Computed values

Formula, Symmetry, Case, Functional, Remark, Result
Al4As3InN2, R3m, -, SevenNet-0 (machine-learned potential), -, bulk modulus B0 75 GPa
F5GaMg, C2/c, biaxially strained by -1.2% in the (100) plane, evGW0@r²SCAN, -, computed smallest direct gap 10.66 eV
Li2PbS2Se2Sn, P2, biaxially strained by -0.75% in the (001) plane, DFT-HSE06, -, maximum first-shell bond length around sulfur 2.454 Å; ε⊥ (normal to the (001) plane) 0.775 %
Mg2SSe2TeZn2, Amm2, -, DFT-PBEsol, -, strong-absorption onset (α = 10 μm⁻¹) 2.922 eV; optical reflectivity at a wavelength of 589 nm 22.61 %; refractive index at 589 nm 2.810; extinction coefficient at 589 nm 0.082; refractive index at 193 nm 2.231; extinction coefficient at 193 nm 1.966
Hf2N4Ta3, P-3m1, -, DFT-r2SCAN, -, average volume per atom 11.9 Å³/atom
MgMnO6Te, P312, -, PBEsol+DMFT, not the ground state, maximum dynamically screened moment of a d shell in the paramagnetic state 2.955 μ_B; largest instantaneous d-electron local moment 3.156 μ_B
Au3Fe2Ir2Pt, Pmmm, -, DFT-PBEsol, -, average volume per atom 14.8 Å³/atom
C3Si2Sn7, P3m1, -, PET-OMAD-S (machine-learned potential), -, average volume per atom 20.3 Å³/atom
C3P2Ta5, R-3m, -, vdW-DF3-opt1, doubtful: it includes the strain energy of another functional's geometry, E_form -0.78 eV atom⁻¹
MgS4Ta2, Imm2, pressurized to 16 GPa, DFT-HSE06, -, average volume per atom 16.0 Å³/atom
Pd7Sn3, C2/m, biaxially strained by +3% in the (001) plane, DFT-r2SCAN, -, D(E) averaged from about 0.2 eV below to about 0.2 eV above EF 0.399 states/eV per atom; E(ε) − E(0) 14.01 meV per atom; avg. in-plane stress (+ = tension) 3.849 GPa
Sr2Mg2SiGa, P21/m, -, DFT-r2SCAN, -, E_form -0.42 eV atom⁻¹
Ni3Tl2SeS, R3m, on the lattice of Pd3Tl2SeS, MACE-MPA-0 (machine-learned potential), -, bulk modulus B0 16 GPa
CTe2, Pa-3, -, HSE06+D3, doubtful: two programs disagree under rev-vdW-DF2, computed smallest direct gap 2.209 eV; mh* (harmonic average over directions) 0.864 m₀
CoNbPt2, P4/mmm, -, DFT-HSE06, -, D(E) averaged from about 0.2 eV below to about 0.2 eV above EF 0.266 states/eV per atom; mean carrier speed at the Fermi energy 3.906 10⁵ m/s; Voigt–Reuss–Hill shear modulus 135.1 GPa; Young's modulus E in the Hill approximation 348.6 GPa; single-crystal elastic constant C11 409.9 GPa; single-crystal elastic constant C12 217.5 GPa
Sr2TaNbN2O4, P4cc, -, GLLB-SC, doubtful, mh* (harmonic average over directions) 0.609 m₀
B2 AlIr, -, uniaxially strained by +0.75% along [001], DFT (LDA), "doubtful: the average over energy may be far from the value at the Fermi level itself, and can even change the other way", D(E) averaged from about 0.2 eV below to about 0.2 eV above EF 0.349 states/eV per atom
AtBa2NaO6, Fm-3m, uniaxially strained by -2.4% along [001], DFT-r2SCAN, -, computed energy band gap 1.61 eV
Ir7Ni2Rh, P3m1, uniaxially strained by +1.5% along [0001], DFT-HSE06, "doubtful: the average over energy may be far from the value at the Fermi level itself, and can even change the other way", D(E) averaged from about 0.2 eV below to about 0.2 eV above EF 0.882 states/eV per atom
C12H8Br2AgN4, P-1, -, rVV10, without LO-TO splitting, highest optical phonon frequency at Γ 3116 cm-1
B2Fe3Sc, P6/mmm, -, WC, -, D(E) averaged from about 0.2 eV below to about 0.2 eV above EF 0.794 states/eV per atom; spin polarization near the Fermi level -44.82 %; max. atomic spin moment ms 1.171 μ_B
AuMgSb, P63/mmc, -, optB88-vdW, -, D(E) averaged from about 0.2 eV below to about 0.2 eV above EF 0.253 states/eV per atom
Cl3W, Pm-3m, -, DFT (LDA), "doubtful: a missing or small moment may come from starting with too little spin, or none", computed energy band gap 0.00 eV
Cd2S3Sn, P-3m1, -, DFT-PBEsol, -, E_form -0.51 eV atom⁻¹
Ir7Ni3, C2/m, biaxially strained by +1.5% in the (001) plane, DFT-PBEsol, -, average volume per atom 13.4 Å³/atom
Au12Pb3Sb, Fmm2, -, DFT-PBEsol, -, average volume per atom 20.2 Å³/atom
AlO, Imm2, -, CHGNet 0.3.0 (machine-learned potential), doubtful: it relaxed to a cell whose proportions differ from the given one's by over 8%, bulk modulus B0 77 GPa
NbO8TiV2, P2/m, pressurized to 7.5 GPa, DFT-HSE06, -, max. atomic spin moment ms 1.400 μ_B
InPPd2Zr2, I-42d, -, DFT-HSE06, -, computed smallest direct gap 0.726 eV; median optical transition energy 2.852 eV
Ag2Si3, P63/mmc, constrained to the Ag2Ge3 lattice, DFT-PBEsol, -, computed energy band gap 0.00 eV
Ba2FInO3, P4/nmm, -, DFT-PBEsol, -, average electron effective mass 0.36 m₀
Al2N2Ti3V, P3m1, -, DFT-r2SCAN, -, average volume per atom 12.7 Å³/atom